Computed values

[optB88-vdW] TiAlGa2O6 (space group R3) (remark: doubtful: it includes the strain energy of another functional's geometry): excess enthalpy over a mechanical mixture of R3 TiAl3O6 and R3 TiGa3O6 = 4.501 meV/atom